Calculated properties

With PBEsol, we obtain for an iridium film strained to the in-plane lattice constant of bare MgO(100) (remark: the same calculation in r2SCAN+rVV10 missed its lab check on wetting; a layer relaxed to another structure in this method) a per-atom energy of deposited monolayer 1 relative to the unstrained bulk metal (negative if the film wets the substrate) of 3.50 eV, a ΔEf (ML 2) per atom vs. unstrained bulk metal of -0.25 eV, a Δγ for the first monolayer, bulk-metal reference of 6.38 J/m^2 and an Eb per atom at 1 ML vs. free atoms (positive = bound) of 4.87 eV.
Calculations on pseudomorphic Al on W(100) with PBEsol (remark: the same calculation in r2SCAN+rVV10 missed its lab check on wetting) yield a per-atom energy of deposited monolayer 1 relative to the unstrained bulk metal (negative if the film wets the substrate) of -1.86 eV, a ΔEf (ML 2) per atom vs. unstrained bulk metal of 0.10 eV, a ΔEf (ML 3) per atom vs. unstrained bulk metal of -0.23 eV, a Δγ for the first monolayer, bulk-metal reference of -2.99 J/m^2, an Eb per atom at 1 ML vs. free atoms (positive = bound) of 5.67 eV and a burial energy per atom of the first monolayer, below the substrate's top layer of 2.41 eV.